Simulation summary

Compound & Space group & Case & Functional & Result \\
\hline
Ni₂IrSn intermetallic & P4/mmm, tetragonal & Ir-193 Mossbauer data & r²SCAN & ΔEQ(Ir) -2.68 mm/s; Ir-site Vzz -17.4 ×10²¹ V/m²; quadrupole asymmetry parameter for iridium 0.00 \\
Sr2NiIrGe2 & Ibam & 193Ir Mössbauer spectrum & r2SCAN+rVV10 & ΔEQ(Ir) -1.28 mm/s; Ir-site Vzz -8.20 ×10²¹ V/m²; quadrupole asymmetry parameter for iridium 0.30 \\
Lu3Ir2Hg & P4/mmm & 193Ir Mössbauer spectrum & r²SCAN & ΔEQ(Ir) -0.32 mm/s; Ir-site Vzz -2.10 ×10²¹ V/m²; quadrupole asymmetry parameter for iridium 0.00 \\
Ba₆IrAgAu₂ intermetallic & R3, rhombohedral & Ir-193 Mossbauer data & r²SCAN & ΔEQ(Ir) -0.09 mm/s; Ir-site Vzz -0.58 ×10²¹ V/m²; quadrupole asymmetry parameter for iridium 0.00 \\
Sc₂Au₂Al intermetallic & P4/mbm, tetragonal & Au-197 Mossbauer data & r²SCAN & ΔEQ(Au) 2.21 mm/s; Au-site Vzz 19.9 ×10²¹ V/m²; quadrupole asymmetry parameter for gold 0.55 \\
ZrNi2Au & I-4m2 & 197Au Mössbauer spectrum & r²SCAN & ΔEQ(Au) -0.05 mm/s; Au-site Vzz -0.46 ×10²¹ V/m²; quadrupole asymmetry parameter for gold 0.00 \\
Sc₈IrPd₂ intermetallic & C2/m, monoclinic & Ir-193 Mossbauer data & r²SCAN & ΔEQ(Ir) -2.39 mm/s; Ir-site Vzz -14.7 ×10²¹ V/m²; quadrupole asymmetry parameter for iridium 0.59 \\
iridium vanadium telluride IrVTe₄ & Cm, monoclinic & Ir-193 Mossbauer data & r2SCAN+rVV10 & ΔEQ(Ir) 0.90 mm/s; Ir-site Vzz 5.82 ×10²¹ V/m²; quadrupole asymmetry parameter for iridium 0.20 \\
cesium gold bromide CsAuBr₄ & C2/c, monoclinic & Au-197 Mossbauer data & r2SCAN+rVV10 & ΔEQ(Au) 0.50 mm/s; Au-site Vzz 4.47 ×10²¹ V/m²; quadrupole asymmetry parameter for gold 0.56 \\
La₂Rh₄AuSn₃ intermetallic & P4̄m2, tetragonal & Au-197 Mossbauer data & r²SCAN & ΔEQ(Au) 0.18 mm/s; Au-site Vzz 1.73 ×10²¹ V/m²; quadrupole asymmetry parameter for gold 0.00 \\
BaAuZnSn₂ intermetallic & I4̄m2, tetragonal & Au-197 Mossbauer data & r²SCAN & ΔEQ(Au) -1.00 mm/s; Au-site Vzz -9.43 ×10²¹ V/m²; quadrupole asymmetry parameter for gold 0.00 \\
Mg3Ir3Cu2B & P-62m & 193Ir Mössbauer spectrum & r²SCAN & ΔEQ(Ir) 1.71 mm/s; Ir-site Vzz 10.3 ×10²¹ V/m²; quadrupole asymmetry parameter for iridium 0.68 \\
Ti₃NbIr intermetallic & P1̄, triclinic & Ir-193 Mossbauer data & r²SCAN & ΔEQ(Ir) -1.98 mm/s; Ir-site Vzz -12.5 ×10²¹ V/m²; quadrupole asymmetry parameter for iridium 0.35 \\
gold vanadium sulfide AuVS₂ & P6₃/mmc, hexagonal & Au-197 Mossbauer data & r²SCAN & ΔEQ(Au) -4.15 mm/s; Au-site Vzz -39.1 ×10²¹ V/m²; quadrupole asymmetry parameter for gold 0.01 \\
LaAu₃Ga₇ intermetallic & R3̄c, rhombohedral & Au-197 Mossbauer data & r²SCAN & ΔEQ(Au) -0.95 mm/s; Au-site Vzz -8.84 ×10²¹ V/m²; quadrupole asymmetry parameter for gold 0.24 \\
AuAsF₆ & C2/c, monoclinic & Au-197 Mossbauer data & r²SCAN & ΔEQ(Au) -1.06 mm/s; Au-site Vzz -9.81 ×10²¹ V/m²; quadrupole asymmetry parameter for gold 0.37 \\
Sr₅Ir₂Zn₅ intermetallic & C2/m, monoclinic & Ir-193 Mossbauer data & r²SCAN & ΔEQ(Ir) 2.12 mm/s; Ir-site Vzz 13.7 ×10²¹ V/m²; quadrupole asymmetry parameter for iridium 0.18 \\
gold scandium nitride AuSc₃N₂ & P6₃/mmc, hexagonal & Au-197 Mossbauer data & r²SCAN & ΔEQ(Au) -2.77 mm/s; Au-site Vzz -26.1 ×10²¹ V/m²; quadrupole asymmetry parameter for gold 0.00 \\
CsAuSeS₂ & C2/c, monoclinic & Au-197 Mossbauer data & r2SCAN+rVV10 & ΔEQ(Au) -5.85 mm/s; Au-site Vzz -55.0 ×10²¹ V/m²; quadrupole asymmetry parameter for gold 0.12 \\
BaRuIrGe2 & I-4m2 & 193Ir Mössbauer spectrum & r²SCAN & ΔEQ(Ir) 2.70 mm/s; Ir-site Vzz 17.5 ×10²¹ V/m²; quadrupole asymmetry parameter for iridium 0.00 \\
LaIr2Ga5 & Immm & 193Ir Mössbauer spectrum & r²SCAN & ΔEQ(Ir) -1.15 mm/s; Ir-site Vzz -7.43 ×10²¹ V/m²; quadrupole asymmetry parameter for iridium 0.09 \\
hafnium iridium boride HfIr₃B₄ & P6₃/m, hexagonal & Ir-193 Mossbauer data & r²SCAN & ΔEQ(Ir) 1.72 mm/s; Ir-site Vzz 10.8 ×10²¹ V/m²; quadrupole asymmetry parameter for iridium 0.48 \\
barium iridium nitride Ba₃IrN₃ & P6₃/m, hexagonal & Ir-193 Mossbauer data & r²SCAN & ΔEQ(Ir) 0.56 mm/s; Ir-site Vzz 3.60 ×10²¹ V/m²; quadrupole asymmetry parameter for iridium 0.00 \\
HfTiAu intermetallic & P4/nmm, tetragonal & Au-197 Mossbauer data & r²SCAN & ΔEQ(Au) -1.99 mm/s; Au-site Vzz -18.8 ×10²¹ V/m²; quadrupole asymmetry parameter for gold 0.00 \\
Ca₆Au₂N₃Cl & P3̄m1, trigonal & Au-197 Mossbauer data & r²SCAN & ΔEQ(Au) 1.68 mm/s; Au-site Vzz 15.9 ×10²¹ V/m²; quadrupole asymmetry parameter for gold 0.00 \\
scandium gold aluminum carbide Sc₂AuAlC & P4/mmm, tetragonal & Au-197 Mossbauer data & r²SCAN & ΔEQ(Au) 0.99 mm/s; Au-site Vzz 9.36 ×10²¹ V/m²; quadrupole asymmetry parameter for gold 0.00 \\
IrAl₂ intermetallic & Pnma, orthorhombic & Ir-193 Mossbauer data & r²SCAN & ΔEQ(Ir) -3.84 mm/s; Ir-site Vzz -24.8 ×10²¹ V/m²; quadrupole asymmetry parameter for iridium 0.10 \\
LaAuSnTe3 & Cmcm & 197Au Mössbauer spectrum & r2SCAN+rVV10 & ΔEQ(Au) 0.48 mm/s; Au-site Vzz 4.26 ×10²¹ V/m²; quadrupole asymmetry parameter for gold 0.66 \\
K3AuSe2 & R-3c & 197Au Mössbauer spectrum & r2SCAN+rVV10 & ΔEQ(Au) -5.77 mm/s; Au-site Vzz -54.4 ×10²¹ V/m²; quadrupole asymmetry parameter for gold 0.00 \\
Ti3IrSe6 & R-3 & 193Ir Mössbauer spectrum & r²SCAN & ΔEQ(Ir) -0.05 mm/s; Ir-site Vzz -0.30 ×10²¹ V/m²; quadrupole asymmetry parameter for iridium 0.00 \\
Ag₅Au₂Al intermetallic & Pbam, orthorhombic & Au-197 Mossbauer data & r²SCAN & ΔEQ(Au) -0.68 mm/s; Au-site Vzz -6.38 ×10²¹ V/m²; quadrupole asymmetry parameter for gold 0.13 \\
Ag₂Au₂Zn₅ intermetallic & C2/m, monoclinic & Au-197 Mossbauer data & r²SCAN & ΔEQ(Au) -0.54 mm/s; Au-site Vzz -5.03 ×10²¹ V/m²; quadrupole asymmetry parameter for gold 0.25 \\